formula & symmetry & system & method & distance between Ru and its nearest neighbor Se in the +2 charge state [Å] & Ru displacement from the ideal lattice site, charge state +2 [Å] & distance between Ru and its nearest neighbor Se in the +1 charge state [Å] & Ru displacement from the ideal lattice site, charge state +1 [Å] & distance between Ru and its nearest neighbor Se in the 0 charge state [Å] & Ru displacement from the ideal lattice site, charge state 0 [Å] \\
\hline
MgZnSe2 & P-4m2 & Ru on Zn's site, an ordered alloy & HSE06 & 2.35 & 0.01 & 2.40 & 0.15 & 2.53 & 0.00 \\